Task: estimate the LAK result for Pt$_{5}$CuP (space group P4/mmm) (ε_[100] = -2.4%, uniaxial).
Answer: density of states within about 0.2 eV of the Fermi energy 0.682 states/eV per atom

Q: What does r2SCAN+SOC give for LuPt$_{2}$Al (space group Fm$\bar{3}$m)?
A: The density of states within about 0.2 eV of the Fermi energy is 0.409 states/eV per atom and the mean carrier speed at the Fermi energy is 8.002 10⁵ m/s.

Q: What does SCAN+rVV10 give for PbSn$_{2}$ZnS$_{4}$ (space group P2/m)?
A: The density of states within about 0.2 eV of the Fermi energy is 0.053 states/eV per atom.

Task: estimate the PBEsol+U+SOC result for La3Mg4Lu (space group P4/mmm).
Answer: density of states within about 0.2 eV of the Fermi energy 1.000 states/eV per atom